Calculated properties

Task: estimate the r2SCAN+U result for rhombohedral V4O7F6 (No. 146).
Answer: cell volume per atom 14 Å³ per atom